First-principles data

A surface Cu atom (bonded to 9 Cu, and to C and Co of the adsorbate; 0.1 Å above the adsorbate-free surface's top heavy atom; one of 6 alike) beside reacted Co2(CO)8 (split into 2 × C4CoO4 (on Cu)) on Cu(111) (clean surface) (adsorbed at an areal density of 1.14/nm²) was studied in r2SCAN ΔSCF on r2SCAN+rVV10 geometries (remark: its lab check passed, but had no case like this; other products may be lower), where its Cu 2p3/2 binding energy (referenced to the Fermi level, calibrated to one measured line) equals 933.03 eV, its Cu 2p3/2 core-level shift with respect to the substrate line equals 0.23 eV, its Cu 2p3/2 core-level shift excluding final-state screening, relative to the same line of the substrate equals 0.27 eV and its core-hole screening contribution to the Cu 2p3/2 BE shift relative to the substrate signal equals -0.04 eV.